Simulation summary

Task: estimate the rev-vdW-DF2 result for CF2/Pt(111), clean surface (coverage 0.94 per nm², intact).
Answer: min. d(C–Pt), adsorbate C to surface Pt 2.04 Å